DFT results

Q: What does HSE06 give for orthorhombic copper germanium selenide (Imm2, No. 44)?
A: The calculated smallest direct gap is 0.15 eV, the volumetric mass density is 5.52 g/cm^3 and the formation energy with respect to competing phases is 5 meV/atom.
Experimentally, it has a band gap of 0.78 eV (direct) and a density of 5.57 g/cm³.

Task: estimate the r2SCAN result for BPS₃ (P2₁3, No. 198).
Answer: high-frequency dielectric constant ε∞ (r2SCAN) 4.63

Task: estimate the r2SCAN result for GdMg₇Rh₂ (P2/m, No. 10).
Answer: net magnetic moment μ 0.00 Bohr magnetons per atom

Task: estimate the PBE result for CsLi₅S₃ (P4/nmm, No. 129).
Answer: net magnetic moment μ 0.00 Bohr magnetons per atom